DFT results

Compound; Space group; Method; Density of states at the Fermi energy [per eV per atom]
Lu2Fe12P7; P-6, no. 174; r2SCAN; 0.52
Ca2Y2Pd3; R-3m; r2SCAN; 0.81
MgW2Rh9; P4/mmm, no. 123; r2SCAN; 0.63
La4RhPTe2; P2/m; r2SCAN+rVV10; 0.81
Ti3In2Al; P4/mmm, no. 123; r2SCAN; 0.54
Ta3MoCo2; Fmm2; r2SCAN; 0.79
Ti4AuSiC2; P-6m2, no. 187; r2SCAN; 0.54
Nb4MoRh; P2/m; r2SCAN; 0.78
SrMgIn2Al; I-4m2, no. 119; r2SCAN; 0.23
Sr8Ga2Al; C2/m; r2SCAN; 0.32
half-Heusler MgCuBi; F-43m; r2SCAN; 0.15
Zr3Ni2Ga4; C2/m, no. 12; r2SCAN; 0.51
Ta2WCr; P4/mmm, no. 123; r2SCAN; 0.78
Ta4NbSn2; R-3m, no. 166; r2SCAN; 0.65
La2Fe; C2/m, no. 12; r2SCAN; 0.95
La3Ir2Ga2; Pbcm, no. 57; r2SCAN; 0.51